Computed values

LDA on r2SCAN+rVV10 geometries run on slab model of the monoclinic HfO2 (-111) surface (P21/c, free-standing, 5 cation layers), H2O adsorbed on both faces, 1 per 44 Å² on each (remark: not checked against measurements; sensitive to the arrangement of H) finished: absolute difference in E_vac between the top and bottom surfaces = 0.00 eV
HSE06 on r2SCAN+rVV10 geometries run on free-standing (010) slab of polar orthorhombic (Pca21) Hf0.5Zr0.5O2 with 6 cation layers, P ∥ c, alternating Hf/Zr planes, 3 H2O(ads)/27 Å² on each face (remark: not checked against measurements; some molecules are loosely bound and turn easily; sensitive to the arrangement of H) finished: absolute difference in E_vac between the top and bottom surfaces = 0.01 eV, ionization potential change ΔI compared with the bare slab (bulk valence band top to vacuum level, both faces averaged) = -1.34 eV
r2SCAN+rVV10 run on Pbcn ZrO2 (110) slab in vacuum (4 cation layers), indexing cell 5.0 Å × 5.6 Å × 5.2 Å, H2O uptake of 2 per 39 Å² per side (remark: not checked against measurements; the Pbcn crystal isn't quite a minimum; it may have no barrier to the lower form; sensitive to the arrangement of H; only metastable) finished: absolute difference in E_vac between the top and bottom surfaces = 0.00 eV, ionization potential change ΔI compared with the bare slab (bulk valence band top to vacuum level, both faces averaged) = 0.34 eV